First-principles data

crystal & system & method & remark & (+/−) level's depth below the conduction band minimum [eV] \\
\hline
N on O's site in amorphous In-Ga oxide (In:Ga = 1:1) & at an O site originally bonded to Ga at 1.84 Å, Ga at 1.85 Å, In at 2.18 Å & HSE06 (relaxed in HSE06) & a learned potential made the glass; not checked against measurements, and a related check on crystals missed; the RPA puts such levels lower in energy; one site in one model & 1.34 \\